Computed values

Q: What does GGA-PBEsol give for La3Al3Si (space group Imm2)?
A: The bulk modulus B is 57 GPa.

Q: What does r2SCAN+SOC give for Ta_Zr⁰ in TaZr₂Hf₂Se₁₀ (space group P3̄m1) (45-atom supercell)?
A: The DOS within ~0.4 eV of EF is 0.276 states/eV per atom.

Q: What does HSE give for the (110) surface of YSc2Ni3 (space group P4/mmm) (4.5 Å film)?
A: The DOS within ~0.2 eV of EF is 0.587 states/eV per atom.

Task: estimate the r²SCAN result for the Zn₃Ni₂Pd₂ (101̄1) surface (space group R3̄m) (10.5 Å slab).
Answer: specific surface energy 1.59 J/m^2

Q: What does HSE give for the Sn₂CuSr (001) surface (space group Cmcm) (9.0 Å slab)?
A: The calculated VBM–CBM gap is 0.00 eV.

Q: What does HISS give for Bi_Si (site 5 of 6) in VTi₃Si₈ (space group C2) (1/24 substitution)?
A: The DOS within ~0.4 eV of EF is 0.276 states/eV per atom.

Task: estimate the r2SCAN+rVV10 result for Mg_Tl (site 1 of 2) in Tl₂ScRbI₆ (space group R3) (1/6 substitution).
Answer: substitutional energy -0.11 eV

Q: What does DD-RSH-CAM give for Fᵢ⁰ in CrKCs₂Br₆ (space group Fm3̄m) (30-atom supercell)?
A: The calculated highest occupied to lowest unoccupied eigenvalue gap is 2.921 eV, the net spin magnetisation per cell is 8 μB and the maximum spin magnetic moment on a single atom is 3.035 μB.